Task: estimate the HSE06 hybrid DFT result for the (11-20) facet of rhombohedral Pb<sub>5</sub>Se<sub>2</sub>Te<sub>3</sub> [#166] (6.7 Å thick film).
Answer: computed E<sub>g</sub> 0.55 eV

Task: estimate the r2SCAN meta-GGA result for Si-site Sb in trigonal AlCo<sub>2</sub>Si<sub>2</sub> [#164] (1 of 18 replaced).
Answer: near-Fermi-level density of states (DOS, window half-width ≈ 0.4 eV) 0.301 states/eV per atom

Q: What does r2SCAN+SOC give for C-site Ge (next to 2 Mo, 1 Ti and 3 Zr) in triclinic MoTiZr<sub>2</sub>C<sub>4</sub> [#2] (1 of 16 replaced)?
A: The near-Fermi-level density of states (DOS, window half-width ≈ 0.4 eV) is 0.300 states/eV per atom.

Task: estimate the PET-OMat-S (machine-learned potential) result for tetragonal ScLaP [#139].
Answer: Hill-averaged shear modulus G<sub>H</sub> 33.62 GPa, VRH Young's modulus 86.56 GPa, elastic stiffness constant C<sub>11</sub> 109.7 GPa, elastic stiffness constant C<sub>12</sub> 53.43 GPa, elastic stiffness constant C<sub>13</sub> 43.66 GPa and elastic stiffness constant C<sub>33</sub> 110.0 GPa

Q: What does HSE06 hybrid DFT give for Pt substituting for Sn in CoSn2 [I4/mcm] (1 in 16) (remark: doubtful: this method may have relaxed the cell to another structure than the given one)?
A: The substitutional energy is -0.05 eV.

Task: estimate the DFT-LDA result for a sheet of ZrReS4 [C2/m] (1 layer) (remark: doubtful: it includes the strain energy of another functional's geometry).
Answer: enthalpy of formation -1.08 eV per atom

Q: What does r2SCAN+D3(BJ)-ATM give for a neutral vacant Sr site (3-fold site) in orthorhombic SnPd<sub>2</sub>Sr<sub>5</sub> [#69] (32-atom supercell)?
A: The near-Fermi-level density of states (DOS, window half-width ≈ 0.4 eV) is 0.495 states/eV per atom.

Task: estimate the PET-OMat-S (machine-learned potential) result for MgZr2In [I4/mmm].
Answer: atomic volume 21.9 Å³ per atom